Calculated properties

Heusler FeRu2Sn by WC => magnetization M 1.03 Bohr magnetons per atom [expt.: saturation moment per atom 0.825 μB (Heusler, 77 K, in a field of 7 kOe)]